Relaxed structures from a DFT study of an ordered monolayer of the phosphonic acid C4H11O3P (R-PO(OH)2 → RPO3H* + ½ H2, R = butyl) on bare Pt(111)

They can include metastable forms, forms that only their symmetry keeps from distorting, and reference structures, such as a clean host or a free molecule. Many lattices were held, and may come from another functional. Learned potentials proposed many of the starting structures, and made any amorphous part.

A slab (4 C, 10 H, 3 O, 1 P and 12 Pt atoms), relaxed in rev-vdW-DF2 with the first 6 atoms held:
30
Lattice="-4.1634 2.4037 0 0 -4.8075 0 0 0 36" pbc="T T F"
Pt 0 -3.205 1
Pt -1.388 -0.801 1
Pt -2.776 1.603 1
Pt -2.776 -1.603 3.266
Pt 0 -1.603 3.266
Pt -1.388 0.801 3.266
Pt -4.14 -2.071 5.572
Pt -1.393 -2.071 5.577
Pt -2.805 0.335 5.574
Pt -2.783 -2.274 7.935
Pt -4.143 0.118 7.923
Pt -1.39 0.12 7.857
O -0.107 -2.455 10.057
O -2.694 -2.245 10.136
H -0.209 0.037 10.537
P -1.337 -1.834 10.72
O -1.17 -0.237 10.694
H -1.468 -3.4 12.471
C -1.336 -2.305 12.461
H -3.345 0.177 12.621
H -2.231 -1.859 12.931
C -0.061 -1.9 13.206
H -4.162 1.606 13.26
H -0.041 -3.595 14.542
C -0.002 -2.492 14.616
H -2.003 0.029 14.859
H -0.906 -2.196 15.177
C -2.921 0.328 15.392
H -2.884 1.422 15.524
H -2.894 -0.13 16.393

A slab (4 C, 10 H, 3 O, 1 P and 12 Pt atoms), relaxed in rev-vdW-DF2 with the first 6 atoms held:
30
Lattice="-4.1634 2.4037 0 0 -4.8075 0 0 0 36" pbc="T T F"
Pt 0 -3.205 1
Pt -1.388 -0.801 1
Pt -2.776 1.603 1
Pt -2.776 -1.603 3.266
Pt 0 -1.603 3.266
Pt -1.388 0.801 3.266
Pt -0.023 -4.418 5.573
Pt -1.361 -2.011 5.574
Pt -2.775 0.39 5.583
Pt -2.769 -2.154 7.867
Pt -0.014 -2.158 7.928
Pt -1.376 0.257 7.933
O -4.066 0.088 10.07
O -1.477 0.294 10.133
H -3.954 -2.226 10.525
O -2.992 -2.498 10.682
P -2.831 0.711 10.721
H -2.837 -0.859 12.47
C -2.829 0.244 12.465
H -0.702 -4.34 12.802
H -3.79 0.586 12.891
H -1.654 -2.929 13.282
C -1.649 0.772 13.283
H -1.697 -0.855 14.696
C -1.685 0.251 14.721
H -3.716 -1.983 15.134
H -2.637 0.551 15.194
C -0.515 -4.079 15.574
H -0.504 -2.979 15.655
H -0.565 0.319 16.595

A slab (4 C, 10 H, 3 O, 1 P and 12 Pt atoms), relaxed in rev-vdW-DF2 with the first 6 atoms held:
30
Lattice="-4.1634 2.4037 0 0 -4.8075 0 0 0 36" pbc="T T F"
Pt 0 -3.205 1
Pt -1.388 -0.801 1
Pt -2.776 1.603 1
Pt -2.776 -1.603 3.266
Pt 0 -1.603 3.266
Pt -1.388 0.801 3.266
Pt -0.004 -4.503 5.612
Pt -1.405 -2.1 5.553
Pt -2.759 0.306 5.554
Pt -2.777 -2.317 7.92
Pt 0 -2.316 7.853
Pt -1.376 0.086 7.935
O -2.579 -2.358 10.049
O -1.499 0.006 10.122
H -0.512 -3.457 10.577
P -2.491 -0.992 10.738
O -3.964 -0.367 10.787
C -1.964 -1.252 12.458
H -0.896 -0.976 12.489
H -2.003 -2.342 12.631
H -2.823 0.563 13.303
H -3.807 -0.88 13.54
C -2.763 -0.517 13.536
C -2.14 -0.71 14.92
H -1.114 -0.296 14.914
H -2.024 -1.793 15.114
H -3.063 1.016 15.889
C -2.953 -0.071 16.044
H -3.967 -0.5 16.095
H -2.475 -0.222 17.024

A slab (8 C, 20 H, 6 O, 2 P and 28 Pt atoms), relaxed in rev-vdW-DF2 with the first 14 atoms held:
64
Lattice="-9.7146 -2.4037 0 0 -4.8075 0 0 0 36" pbc="T T F"
Pt -6.939 -5.609 1
Pt -4.163 -5.609 1
Pt -8.327 -3.205 1
Pt -5.551 -3.205 1
Pt -2.776 -3.205 1
Pt 0 -3.205 1
Pt -1.388 -0.801 1
Pt -8.327 -6.41 3.266
Pt -6.939 -4.006 3.266
Pt -4.163 -4.006 3.266
Pt -1.388 -4.006 3.266
Pt -5.551 -1.603 3.266
Pt -2.776 -1.603 3.266
Pt 0 -1.603 3.266
Pt -4.166 -2.42 5.545
Pt -1.399 -2.424 5.508
Pt -0.001 -0.018 5.511
Pt -5.56 -4.854 5.568
Pt -8.316 -4.802 5.574
Pt -2.803 -4.806 5.568
Pt -6.954 -2.417 5.55
Pt -5.583 -3.258 7.794
Pt -0.042 -3.261 7.794
Pt -1.399 -0.865 7.793
Pt -6.973 -5.661 7.888
Pt -4.181 -5.674 7.883
Pt -8.39 -3.27 7.892
Pt -2.758 -3.291 7.879
O -6.947 -5.813 10.004
O -2.546 -3.053 10.018
O -4.146 -5.809 10.051
O -8.588 -3.047 10.08
H -4.746 -4.309 10.509
H -9.091 -4.58 10.619
P -8.097 -6.535 10.721
O -4.993 -3.348 10.709
P -3.738 -2.353 10.676
O -9.317 -5.523 10.901
H -2.16 -5.047 11.957
H -6.718 -2.873 12.235
C -7.55 -2.165 12.378
C -3.38 -1.992 12.405
H -1.241 -1.666 12.451
H -6.348 -5.202 12.729
C -2.163 -1.095 12.659
H -8.382 -2.719 12.845
H -4.299 -1.51 12.79
H -3.283 -2.955 12.936
C -7.13 -5.786 13.25
H -7.988 -5.102 13.384
H -0.765 -3.765 13.729
C -2.169 -0.587 14.106
H -3.084 -4.792 14.265
C -0.937 -4.567 14.467
H -5.777 -2.135 14.475
H -0.036 -0.393 14.488
C -6.618 -6.24 14.618
H -2.255 -1.447 14.797
H -5.371 -4.499 15.037
H -7.41 -2.011 15.126
C -6.176 -5.084 15.512
H -1.037 -4.104 15.462
H -7.012 -4.394 15.712
H -5.799 -5.447 16.481

A slab (8 C, 20 H, 6 O, 2 P and 28 Pt atoms), relaxed in rev-vdW-DF2 with the first 14 atoms held:
64
Lattice="-9.7146 -2.4037 0 0 -4.8075 0 0 0 36" pbc="T T F"
Pt -6.939 -5.609 1
Pt -4.163 -5.609 1
Pt -8.327 -3.205 1
Pt -5.551 -3.205 1
Pt -2.776 -3.205 1
Pt 0 -3.205 1
Pt -1.388 -0.801 1
Pt -8.327 -6.41 3.266
Pt -6.939 -4.006 3.266
Pt -4.163 -4.006 3.266
Pt -1.388 -4.006 3.266
Pt -5.551 -1.603 3.266
Pt -2.776 -1.603 3.266
Pt 0 -1.603 3.266
Pt -8.329 -4.819 5.5
Pt -0.017 -0.007 5.498
Pt -5.566 -4.818 5.55
Pt -2.785 -4.812 5.566
Pt -6.923 -2.399 5.567
Pt -4.168 -2.447 5.601
Pt -1.426 -2.383 5.555
Pt -4.202 -5.633 7.818
Pt -8.38 -3.237 7.777
Pt -0.03 -3.233 7.756
Pt -7.025 -5.661 7.877
Pt -5.601 -3.246 7.904
Pt -2.81 -3.226 7.927
Pt -1.396 -0.839 7.871
O -2.604 -3.321 10.034
O -1.142 -0.673 9.95
O -7.363 -5.374 10.073
O -5.664 -3.395 10.082
H -9.247 -5.606 10.548
H -5.182 -1.904 10.551
P -6.14 -4.715 10.731
P -1.551 -4.21 10.724
O -4.929 -5.752 10.763
O -0.259 -3.396 11.197
H -3.085 -5.389 12.024
H -7.636 -2.527 12.014
C -2.224 -4.758 12.298
C -6.476 -4.317 12.457
H -8.61 -3.92 12.481
C -7.668 -3.387 12.707
H -1.459 -0.612 12.741
H -5.543 -3.855 12.83
H -3.369 -2.983 12.784
H -6.594 -5.272 12.999
C -2.639 -3.655 13.274
H -1.767 -3.027 13.533
H -8.974 -5.987 13.798
C -7.67 -2.893 14.158
H -4.087 -4.906 14.283
H -6.735 -2.33 14.342
C -8.874 -6.827 14.505
H -0.093 -0.197 14.451
C -3.244 -4.242 14.552
H -7.632 -3.763 14.84
H -2.497 -4.895 15.04
H -4.475 -2.52 15.071
H -8.795 -6.417 15.524
C -3.717 -3.174 15.534
H -2.881 -2.532 15.857
H -4.166 -3.619 16.435

A slab (8 C, 20 H, 6 O, 2 P and 28 Pt atoms), relaxed in rev-vdW-DF2 with the first 14 atoms held:
64
Lattice="-5.5512 -4.8075 0 1.3878 -7.2112 0 0 0 36" pbc="T T F"
Pt -4.163 -10.416 1
Pt -2.776 -8.012 1
Pt 0 -8.012 1
Pt -4.163 -5.609 1
Pt -1.388 -5.609 1
Pt -2.776 -3.205 1
Pt 0 -3.205 1
Pt -4.163 -8.814 3.266
Pt -1.388 -8.814 3.266
Pt -2.776 -6.41 3.266
Pt 0 -6.41 3.266
Pt -4.163 -4.006 3.266
Pt -1.388 -4.006 3.266
Pt 0 -1.603 3.266
Pt -2.765 -9.595 5.533
Pt -1.379 -7.213 5.543
Pt -5.508 -4.817 5.537
Pt -2.759 -4.825 5.549
Pt -1.368 -2.413 5.523
Pt -4.161 -7.231 5.594
Pt -0.005 -4.819 5.574
Pt -4.113 -10.438 7.833
Pt 0.037 -8.024 7.797
Pt -2.751 -3.226 7.798
Pt -2.719 -8.076 7.883
Pt -4.144 -5.598 7.868
Pt -1.298 -5.622 7.885
Pt 0.017 -3.203 7.893
O -3.922 -5.674 10.001
O -1.364 -5.738 10.015
O -0.133 -3.255 9.983
O -2.673 -7.952 10.079
P -2.649 -6.442 10.492
H -1.687 -9.089 10.56
H -5.302 -5.629 10.671
O -2.536 -2.674 10.93
P -0.973 -2.558 11.034
O -0.672 -1.005 11.097
H -4.141 -8.853 11.897
H 0.152 -5.253 11.857
C -2.761 -6.34 12.294
H -3.812 -6.561 12.546
H -2.613 -5.274 12.533
C 0.554 -4.433 12.475
C -0.516 -3.338 12.614
H -0.777 -7.051 12.818
H -2.028 -8.291 12.876
H -3.929 -11.748 13.143
H -2.63 -10.548 13.06
C -1.825 -7.232 13.109
H -1.436 -3.733 13.077
H -0.173 -2.523 13.279
C -3.486 -10.886 13.668
C -4.514 -9.765 13.828
H -4.077 -8.935 14.412
H 0.179 -5.319 14.421
C -1.997 -7.008 14.614
H -4.492 -4.022 14.642
H -3.058 -7.158 14.889
H -1.775 -5.953 14.859
H -1.348 -8.994 15.232
H -0.045 -7.784 15.201
C -1.11 -7.938 15.441
H -1.239 -7.771 16.521

A slab (8 C, 20 H, 6 O, 2 P and 28 Pt atoms), relaxed in rev-vdW-DF2 with the first 14 atoms held:
64
Lattice="-9.7146 -2.4037 0 0 -4.8075 0 0 0 36" pbc="T T F"
Pt -6.939 -5.609 1
Pt -4.163 -5.609 1
Pt -8.327 -3.205 1
Pt -5.551 -3.205 1
Pt -2.776 -3.205 1
Pt 0 -3.205 1
Pt -1.388 -0.801 1
Pt -8.327 -6.41 3.266
Pt -6.939 -4.006 3.266
Pt -4.163 -4.006 3.266
Pt -1.388 -4.006 3.266
Pt -5.551 -1.603 3.266
Pt -2.776 -1.603 3.266
Pt 0 -1.603 3.266
Pt -2.792 -4.813 5.517
Pt -4.169 -2.395 5.523
Pt -1.375 -2.412 5.529
Pt -9.707 -7.2 5.565
Pt -8.325 -4.799 5.554
Pt -5.56 -4.825 5.567
Pt -6.954 -2.399 5.569
Pt -5.528 -3.205 7.816
Pt -2.801 -3.209 7.801
Pt -1.43 -0.807 7.801
Pt -6.907 -5.603 7.877
Pt -4.149 -5.619 7.901
Pt -8.335 -3.184 7.855
Pt -0.079 -3.217 7.865
O -8.355 -3.317 9.949
O -9.707 -5.521 9.967
O -7.106 -5.541 10.035
O -3.945 -5.551 10.158
P -8.426 -4.787 10.435
H -3.594 -4.022 10.575
H -6.33 -1.782 10.72
O -3.235 -3.139 10.937
P -4.159 -1.891 11.148
O -5.637 -2.411 11.198
C -8.502 -4.7 12.234
H -9.346 -4.02 12.446
H -9.556 -6.565 12.506
H -7.581 -4.189 12.567
H -2.681 -0.807 12.65
H -7.814 -6.672 12.81
C -3.687 -1.25 12.766
C -8.701 -6.031 12.959
H -4.38 -5.223 12.981
H -2.961 -3.073 13.671
H -4.689 -2.779 13.939
C -3.701 -2.284 13.896
C -8.946 -5.816 14.454
H -0.149 -2.807 14.581
H -8.123 -5.21 14.874
H -0.182 -0.523 14.855
H -8.152 -2.9 15.185
C -9.076 -2.304 15.247
H -2.431 -1.101 15.183
C -3.386 -1.654 15.255
H -4.156 -5.705 15.492
H -2.511 -3.422 16.182
H -9.281 -6.918 16.311
C -3.301 -2.68 16.382
H -4.251 -3.228 16.493
H -3.076 -2.202 17.348

A slab (4 C, 10 H, 3 O, 1 P and 16 Pt atoms), relaxed in rev-vdW-DF2 with the first 8 atoms held:
34
Lattice="-5.5512 0 0 0 -4.8075 0 0 0 36" pbc="T T F"
Pt -2.776 -3.205 1
Pt 0 -3.205 1
Pt -4.163 -0.801 1
Pt -1.388 -0.801 1
Pt -4.163 -4.006 3.266
Pt -1.388 -4.006 3.266
Pt -2.776 -1.603 3.266
Pt 0 -1.603 3.266
Pt -4.039 -2.467 5.549
Pt -1.278 -2.504 5.54
Pt -5.436 -0.087 5.524
Pt -2.669 -0.075 5.618
Pt -5.212 -3.446 7.824
Pt -1.02 -1.039 7.84
Pt -2.4 -3.458 7.922
Pt -3.816 -1.044 7.921
O -2.271 -3.157 10.035
O -3.979 -1.173 10.112
H -4.433 -4.463 10.637
P -3.456 -2.486 10.746
O -4.669 -3.509 10.88
H -1.904 -0.252 11.798
H -0.845 -1.628 12.087
C -2.937 -2.069 12.42
C -1.74 -1.11 12.476
H -2.721 -3.014 12.947
H -3.823 -1.63 12.913
H -0.432 -3.602 13.31
H -4.921 -0.13 13.764
C -1.496 -0.608 13.904
C -0.322 -4.442 14.013
H -2.418 -0.117 14.271
H -1.332 -1.471 14.575
H -0.229 -4.037 15.033

A slab (4 C, 10 H, 3 O, 1 P and 16 Pt atoms), relaxed in rev-vdW-DF2 with the first 8 atoms held:
34
Lattice="2.7756 4.8075 0 -2.7756 4.8075 0 0 0 36" pbc="T T F"
Pt 0 1.603 1
Pt -1.388 4.006 1
Pt 1.388 4.006 1
Pt 0 6.41 1
Pt 0 3.205 3.266
Pt -1.388 5.609 3.266
Pt 1.388 5.609 3.266
Pt 0 8.012 3.266
Pt -1.385 2.535 5.537
Pt 0.019 0.134 5.563
Pt 1.356 2.552 5.564
Pt -0.024 4.956 5.556
Pt 1.375 4.389 7.833
Pt -0.015 6.794 7.827
Pt -0.015 2.009 7.91
Pt -1.416 4.415 7.925
O -0.232 1.953 10.017
O -1.375 4.296 10.056
H 1.498 4.3 10.402
P -0.448 3.287 10.761
O 0.955 3.962 11.161
H 0.553 7.468 12.146
H -0.406 0.872 12.376
C -1.164 2.894 12.362
H -1.152 3.814 12.972
C -0.491 1.716 13.078
H 0.538 1.991 13.372
H 0.437 5.917 14.008
H 2.008 3.969 14.191
C 1.49 6.077 14.308
C 2.042 4.792 14.923
H 1.476 6.887 15.06
H -2.46 4.918 15.237
H 1.464 4.483 15.808

A slab (4 C, 10 H, 3 O, 1 P and 16 Pt atoms), relaxed in rev-vdW-DF2 with the first 8 atoms held:
34
Lattice="-5.5512 0 0 0 -4.8075 0 0 0 36" pbc="T T F"
Pt -2.776 -3.205 1
Pt 0 -3.205 1
Pt -4.163 -0.801 1
Pt -1.388 -0.801 1
Pt -4.163 -4.006 3.266
Pt -1.388 -4.006 3.266
Pt -2.776 -1.603 3.266
Pt 0 -1.603 3.266
Pt -1.461 -2.466 5.522
Pt -0.065 -0.062 5.534
Pt -2.858 -0.041 5.547
Pt -4.22 -2.442 5.611
Pt -0.234 -3.355 7.827
Pt -1.596 -0.949 7.809
Pt -2.983 -3.354 7.905
Pt -4.408 -0.966 7.92
O -2.759 -3.588 10.017
O -4.456 -0.774 10.114
H -4.915 -2.292 10.644
P -3.934 -4.265 10.738
O -5.151 -3.247 10.88
H -2.381 -1.69 11.787
H -1.314 -0.319 12.065
C -3.401 -4.673 12.41
C -2.208 -0.831 12.463
H -3.174 -3.726 12.928
H -4.283 -0.297 12.916
H -0.888 -3.138 13.297
H -5.383 -1.797 13.746
C -1.959 -1.33 13.89
C -0.78 -2.297 13.998
H -2.877 -1.825 14.262
H -1.797 -0.464 14.559
H -0.682 -2.7 15.019
